First-principles data

brucite Mg(OH)₂
functional: DFT (PBEsol)
remark: the highest polar mode's
zone-center TO phonon frequency: 3675 1/cm